Computed values

TiPtCa$_{2}$O$_{6}$ (space group No. 14) by r²SCAN → formation energy per atom -2.6 eV/atom